Formula  Space group  System  Method  Remark  Result
gaseous SiFCl3  -  name: trichlorofluorosilane  CCSD(T)//ωB97X-D3(BJ)  not checked against measurements  anion vertical detachment energy 2.73 eV
planar-constrained hexagonal h-Al0.75Sc0.25N with 25% of the cations replaced by Ga  -  0 GPa, Al24Sc12Ga12N48 quasirandom supercell, single configuration  r2SCAN+rVV10  the same calculation in HSE06 missed its lab check  calculated band gap (counting any defect levels) 2.36 eV
intermetallic Ca2Zn3Sn6  No. 63  r2SCAN-optimized geometry with lattice parameters c < a < b  LAK  -  product ρλ of resistivity and mean free path (constant mean free path, along a) 29.6 ×10⁻¹⁶ Ω m²; product ρλ of resistivity and mean free path (constant mean free path, along b) 47.2 ×10⁻¹⁶ Ω m²; product ρλ of resistivity and mean free path (constant mean free path, along c) 28.5 ×10⁻¹⁶ Ω m²; product ρλ of resistivity and mean free path (constant mean free path, from the conductivity's mean over directions) 33.3 ×10⁻¹⁶ Ω m²
monoclinic HfO2  P21/c  S on O's site, on the O site with 3 Hf neighbours at a mean 2.08 Å, net spin 1 μB at charge +5 and 0 μB at charge +4  hybrid DFT (HSE06)  it has rearranged away from the named sites; one charge is never the lowest (negative U); the same atoms are lower as another defect; an unsure charge correction; the host also self-traps holes; such barriers missed their lab check, and real ones can be far lower  classical capture barrier from the configuration-coordinate curves (hole capture at charge +4) 0.22 eV; Marcus capture barrier (hole capture at charge +4) 0.18 eV
single tungsten adatom on Ru(0001) whose surface layer is a quarter Al  -  -  r2SCAN+rVV10  not checked against measurements; the slab's magnetism may be an artefact; the added element's arrangement is assumed  hopping diffusion barrier in the easiest direction 1.597 eV
the gas-phase silylation GeCl4 + SiHCl3 → GeCl3SiCl3 + HCl  -  -  r2SCAN-D4//ωB97X-D3(BJ)  not checked against measurements  activation enthalpy at 298 K (from separated reactants, singlet path) 238.7 kJ/mol
intermetallic CaAuCd  No. 62  r²SCAN geometry, b < a < c setting  r2SCAN + Boltzmann transport with a constant mean free path  not checked against measurements  transverse orbital magnetoresistance Δρ/ρ (averaged over three axes, with field times mean free path at 100 T nm) 3.1 %; transverse orbital magnetoresistance Δρ/ρ (averaged over three axes, with field times mean free path at 1000 T nm) 58 %; longitudinal orbital magnetoresistance Δρ/ρ (averaged over three axes, with field times mean free path at 100 T nm) 1.4 %; longitudinal orbital magnetoresistance Δρ/ρ (averaged over three axes, with field times mean free path at 1000 T nm) 20 %
α-cristobalite SiO2(101) with 4.9 single silanols per nm²  -  O atom (in C7H11HfO2; bonded to H and Hf; accepting an H bond from O, donating an H bond to O) of the adsorbed product of the step O-Hf(MeCp)2(OMe)* + H2O → O-Hf(MeCp)(OH)(OMe)* + MeCpH (earlier: Hf(MeCp)2Me(OMe) binds at O-H and loses Me as CH4), coverage 0.61 per nm²  HSE06 ΔSCF on r2SCAN+rVV10 geometries  its lab check passed, but had no case like this; the product may have lower forms  core-level O 1s binding energy (from the vacuum level of the adsorbate-free surface, calibrated to one measured line) 537.25 eV; core-level O 1s binding-energy shift (relative to the substrate's own line) -0.70 eV
amorphous mixed oxide of indium, gallium and zinc in the atomic proportions 1:2:1  -  O atom (neighbours Ga at 1.81 Å (which has 3 O), Ga at 1.84 Å (4 O); 2.44 Å from the defect) at interstitial H (charge 0; as H on metal; nearest metals Ga at 1.7 Å, Ga at 2.7 Å, In at 2.9 Å, Ga at 3.0 Å and Ga at 3.1 Å)  HSE06 on r2SCAN geometries  a learned potential made the glass; this form is never the stable one in HSE06  net s spin on the atom (in its PAW sphere) 0.003 electrons; net p spin on the atom (in its PAW sphere) 0.226 electrons
beta-Si3N4  P63/m  Os on Si's site, in its lowest form at each charge  DFT (r2SCAN)  not checked against measurements  transition level above valence band (0/-1) 2.90 eV; pressure coefficient of the transition level's height above the valence band (0/-1) 6 meV/GPa; pressure coefficient of the transition level's depth below the conduction band (0/-1) 9 meV/GPa
free-standing (-111) slab of monoclinic (P21/c) ZrO2 with 5 cation layers  -  each surface carrying 3 added H2O per 44 Å²  r2SCAN+rVV10  not checked against measurements  mean bond length in cation layer 1 (counted from the surface, mean of both faces) 2.152 Å; mean bond length in cation layer 2 (counted from the surface, mean of both faces) 2.142 Å; mean bond length in cation layer 3 (counted from the surface, mean of both faces) 2.142 Å
second transition state in the aqueous cleavage of the Sn-O bond of Sn(CH3)(OH)2-OSn(OH)2CH3 (a cluster model of a tin-oxo resist) by HCl  -  3 further explicit waters, etchant at 1 mol/L, its parts already together, a path on which the metal first binds the new group; at this point: Sn-O breaks  ωB97M-V/SMD//B3LYP-D4  the vibrations don't confirm a saddle  Sn-O Wiberg bond order (bond to the leaving group) 0.04; intrinsic atomic orbital charge on the central Sn 1.72 e; intrinsic atomic orbital charge on the leaving O -0.87 e